When the cyclo[BBB](ad) → BBB(ad) isomerization at the Ru(0001) surface is calculated with non-spin-polarized r2SCAN+rVV10//rev-vdW-DF2 in VASP (remark: the same calculation in rev-vdW-DF2 missed its lab check; these minima needn't be the lowest), the activation barrier of the forward step, referenced to the local minimum just before the saddle point is 0.130 eV and the reverse Ea from the product-side minimum next to the TS is 0.670 eV.
We ran LAK on r2SCAN geometries on an O atom (bonded to 1 In, 1 Ga and 1 Zn; 3.81 Å from the defect) at interstitial H (charge -1; as a hydroxyl; nearest metals Ga at 2.4 Å, In at 2.7 Å, In at 2.8 Å, Ga at 3.1 Å and Zn at 3.4 Å) in In-Ga-Zn oxide (amorphous, 1:3:2 metal atomic ratio) (remark: such values missed their lab check; a learned potential made the glass; metals trap two of the electrons, and in HSE06 such forms are almost never as stable as charge +1) and found that its C_Q(¹⁷O) is 4.80 MHz.
When a C atom (in C2H6GaO3; bonded to 2 H, O and Ga) of the adsorbed product of the step O-GaMe2* + O3 → O-GaMe(CH2-OOOH)* (earlier: GaMe3 binds at O-H and loses Me as CH4) on α-cristobalite SiO2(101) with 4.9 Q³ silanols/nm² (adsorbed at an areal density of 0.61/nm²) is calculated with PBEsol ΔSCF on r2SCAN+rVV10 geometries (remark: not checked against measurements; the product may have lower forms), the ΔEB(C 1s) relative to gas-phase TMGa (C bound to 3 H and Ga) is 1.12 eV.
We ran r2SCAN+rVV10 on adsorbed COF2 on bare Cu(111) (1.14 intact molecules per nm²) and found that its surface deformation energy is 0.00 eV, its adsorbate strain energy (distortion/interaction analysis) is 0.00 eV, its interaction term of the adsorption energy, with adsorbate and surface in their deformed geometries is -0.26 eV, its dispersion component of the adsorption energy from the nonlocal correlation functional is -0.17 eV, its ΔZPE of adsorption is 0.00 eV and its highest adsorbate harmonic frequency is 1913 cm^-1.
When Gd/F co-substituted polar orthorhombic HfO2, Gd at 3.12% of the cation sublattice and F at 1.56% of the anion sublattice (unstressed, a single quasi-random Hf31GdO63F supercell, uniform P reversal in which polar and spacer layers trade places) is calculated with r²SCAN (remark: not checked against measurements), the reaction energy of polarization switching, E_final − E_initial, without dopant rearrangement is 15.2 meV per formula unit and the c-axis spontaneous polarization, half the polarization change on switching is 50.6 μC/cm2.
When Al3 Os2 (space group #139) (Os excess of 0.2 at.%) is calculated with r2SCAN + transition-state theory with r2SCAN vibrations (remark: this method missed its lab check on diffusion in compounds; uses lower magnetic states in which it wasn't relaxed; a lower path may exist), the Arrhenius activation energy of the basal-plane mass-transport diffusion coefficient of Al (not the tracer coefficient) at 300 °C is 2.99 eV, the log10 of the mass-transport (not tracer) diffusion coefficient of Al in cm²/s at 100 °C in the basal plane is -42.4, the log10 of the mass-transport (not tracer) diffusion coefficient of Al in cm²/s at 300 °C in the basal plane is -28.3, the log10 of the mass-transport (not tracer) diffusion coefficient of Al in cm²/s at 400 °C in the basal plane is -24.4, the frequency factor D0 for net aluminum transport perpendicular to the c axis (not tracer diffusion) is 0.01 cm²/s and the activation volume for net-transport (non-tracer) diffusion of Al in the basal plane is 0.47 atomic volumes.
When a defect pair of a H interstitial and a substitutional C atom in silicon (charge 0, spin 1/2, about C3v symmetry, nucleus: Si with 4 Si at 2.35 to 2.37 Å, 3.86 Å from the atom with the most spin, mean of 6 alike) is calculated with PBEsol on HSE06 geometries (remark: the isotropic part lacks core polarization), the A_iso(²⁹Si) is -6.52 MHz and the silicon-29 dipolar hyperfine coupling constant (A∥ − A_iso)/2 is -0.62 MHz.
We ran r2SCAN + Boltzmann transport with a constant mean free path on delafossite palladium cobaltate (r2SCAN-relaxed structure) (remark: this method missed its lab check; the mean Hall coefficient's sign depends on the scattering that is assumed; so anisotropic that a polycrystal's value can lie far from the mean; numerically unsure, as it hardly conducts in one direction) and found that its ordinary low-field Hall coefficient RH for B ∥ a at 295 K (negative for electrons) is -1.55 ×10⁻¹⁰ m³/C, its RH (ordinary, B → 0, B ∥ c, T = 295 K, negative if electron-like) is -2.40 ×10⁻¹⁰ m³/C and its direction-averaged initial slope dρ_H/dB of the ordinary Hall resistivity at 295 K (negative if electron-like) is -1.83 ×10⁻¹⁰ m³/C.
When the transition state for diffusion of H into the Ir(100) surface (1.7 H atoms/nm², between its most stable site up to 2.15 Å deep and that 2.15 to 4.3 Å deep) is calculated with rev-vdW-DF2 (remark: the real surface reconstructs, unlike this one), the lower frequency of the two H modes orthogonal to the reaction coordinate in a rigid host is 1592 cm^-1 and the wavenumber ν̃ of the higher of two localised H modes across the path in a static lattice is 1700 cm^-1.
When an unsupported 6-cation-layer Hf0.5Zr0.5O2 (110) slab cleaved from the tetragonal P42/nmc phase (indexed with a = 3.6 Å, b = 3.6 Å, c = 5.2 Å, alternating Hf/Zr layers, coverage of 1 HF per 26 Å² surface cell on each side) is calculated with HSE06 on r2SCAN+rVV10 geometries (remark: not checked against measurements; it may have no barrier to the lower form; sensitive to the arrangement of H; only metastable), the vacuum-level difference ΔE_vac between the two sides (absolute value) is 0.01 eV and the ionisation energy minus that of the adsorbate-free film (taken from the bulk valence band edge, mean of both sides) is -0.01 eV.
When the Σ21 (541)[-111] symmetric tilt grain boundary in CsCl-type IrAl is calculated with r²SCAN, the radius of the largest empty sphere, measured to the nearest atom center is 2.10 Å.
When a Ga atom (bonded to 4 O and 1 H; to 4 O without the defect; 1.68 Å from the defect) at interstitial H (charge -1; as H on metal; nearest metals Zn at 1.7 Å, Ga at 1.7 Å, Ga at 3.1 Å, In at 3.4 Å and In at 3.4 Å) in amorphous InGaZnO4 is calculated with LAK on r2SCAN geometries (remark: such values missed their lab check; a learned potential made the glass; usually not the lowest form at this charge; includes a lasting rearrangement of the glass; the sign means little, as η is near 1), the ⁷¹Ga QCC (C_Q) is 20.5 MHz.
When the reaction [C5HF6O2]* + MoO2Cl2 → Cl* + [C5HF6O2]MoO2Cl at a full inhibitor layer of hexafluoroacetylacetone (enol) (bound by Hhfac + NH2* → C5HO2F6* + NH3; 1.7 per nm²) on non-crystalline Si3N4 with 4.3 surface NH2 and 4.3 surface NH per square nanometer (1.16 nm² surface unit cell, gas-phase pressure of 10 Pa) is calculated with transition-state theory on HSE06-D3(BJ)//r2SCAN+rVV10 (remark: not checked against measurements; its edge-sharing tetrahedra may be unusually reactive; one patch of a glass that a learned potential made; the slab has a lower form; with estimated vibrations), the log10(r_net / s⁻¹) per site at 250 °C, competing reactions neglected is -15.3, the log10(r_net / s⁻¹) per site at 400 °C, competing reactions neglected is -12.1 and the log10(r_net / s⁻¹) per site at 550 °C, competing reactions neglected is -10.1.
When the reaction Ru(C4H6)(CO)2⁺(g) → Ru(C4H6)(CO)(g) + CO⁺(g) (ligand: butadiene) is calculated with ωB97M-V//ωB97X-D3(BJ) (remark: not checked against measurements), the dissociation energy at 0 K is 8.97 eV.
When an N atom (bonded to 3 Si at 1.67 to 1.84 Å; 1.8 Å from the defect's centre; 1.8 Å into the amorphous Si3N4 from the interface) at a Si dangling bond (backed by two N and one O) (charge 0; spin moment 1 μB; 0.7 Å into the amorphous Si3N4 from the interface) in a stack of SiO2 on Si3N4 is calculated with PBEsol ΔSCF on HSE06 geometries (remark: atoms' shifts narrowly missed their lab check; one small model of the interface), the initial-state contribution to the N 1s core-level shift relative to the same atom without the defect is 0.09 eV and the ΔEB^final(N 1s), screening term only, vs. the same atom without the defect is -0.13 eV.
We ran PBEsol on r2SCAN geometries on Au_Ru substitutional defect in amorphous Ru37Ta37N26 (averaged over sites) (remark: not checked against measurements; a learned potential made the glass; only 2 sites gave a value; sites were chosen for an easy hop of the host's atom) and found that its solute–vacancy binding energy for an adjacent Ru vacancy (positive = attraction) is -0.03 eV.